Calculated properties

Q: What does PBEsol+DMFT give for A15 V3Sb in Pm-3n?
A: The largest lasting moment of a d shell in the paramagnet is 0.180 μB and the largest instantaneous moment of a d shell is 1.907 μB.

Task: estimate the PBEsol+DMFT result for a (110) slab of NaMnSi2O6 in C2/c, No. 15 (12.6 Å slab).
Answer: largest lasting moment of a d shell in the paramagnet 3.910 μB and largest instantaneous moment of a d shell 3.981 μB